r2SCAN+U+rVV10 gives Cd3CoCl8 in R-3m a hole mass (in the ab plane) of 3.8 m_e and a hole mass (along c) of 2.4 m_e. r²SCAN predicts that SrRuTaO6 (strontium ruthenium tantalum oxide) in P312 has a hole mass (in the ab plane) of 9.3 m_e and a hole mass (along c) of 9.8 m_e. r2SCAN+rVV10 predicts that KAgZrSe3 (potassium silver zirconium selenide) in Cmcm has a hole mass (along a) of 0.20 m_e, a hole mass (along c) of 0.66 m_e and a hole mass (along b) of 9.1 m_e. r2SCAN+rVV10 gives Li2SrPbSb2 (lithium strontium lead antimonide) in P-3m1 a hole mass (in the ab plane) of 0.27 m_e and a hole mass (along c) of 0.35 m_e. r2SCAN+rVV10 gives OsBr6F2 in P21/c a hole mass (at 15° from the normal to the bc plane) of 1.1 m_e and a hole mass (along b) of 1.8 m_e. r2SCAN+rVV10 gives Na2In3GaBr6 in C2/m a hole mass (along c) of 0.30 m_e, a hole mass (along b) of 0.31 m_e and a hole mass (normal to the bc plane) of 5.7 m_e. r²SCAN predicts that CaSc2HfS6 (calcium scandium hafnium sulfide) in R3 has a hole mass (in the ab plane) of 1.2 m_e and a hole mass (along c) of 0.49 m_e. r²SCAN gives RbNdF4 in Pnma a hole mass (along b) of 11 m_e and a hole mass (along a) of 14 m_e. r2SCAN+rVV10 gives BiScS2 (bismuth scandium sulfide) in P1 a hole mass (along a) of 0.090 m_e, a hole mass (at 9° from [01−1]) of 1.9 m_e and a hole mass (at 7° from [011]) of 3.1 m_e. r²SCAN predicts that Ac2SeSF2 in P-3m1 has a hole mass (in the ab plane) of 1.3 m_e and a hole mass (along c) of 0.66 m_e. r2SCAN+U+rVV10 predicts that K2AgVCl6 in C2/m has a hole mass (at 11° from a) of 10 m_e, a hole mass (along b) of 11 m_e and a hole mass (at 11° from the normal to the ab plane) of 34 m_e. r2SCAN+U gives CaMn2F6 (calcium manganese fluoride) in P42/mnm a hole mass (in the ab plane) of 3.8 m_e.